Calculated properties

compound & space group & theory & result \\
\hline
RbHgCl3 & Pm-3m & r2SCAN+rVV10 & enthalpy of formation -1.43 eV/atom \\
F3Mn & Pm-3m & r²SCAN & net magnetic moment μ 1.00 μ_B/atom \\